First-principles data

Fe5Co (Amm2, orthorhombic), +1.6% uniaxial strain along [100] by PBEsol+DMFT => maximum long-time d-shell magnetic moment in the paramagnetic phase 0.554 Bohr magnetons, largest instantaneous d-shell magnetic moment 1.925 Bohr magnetons, mass enhancement m*/m 1.640
RuCr3 (Cmcm, orthorhombic) by PBEsol+DMFT => maximum long-time d-shell magnetic moment in the paramagnetic phase 0.426 Bohr magnetons, largest instantaneous d-shell magnetic moment 2.046 Bohr magnetons, mass enhancement m*/m 1.364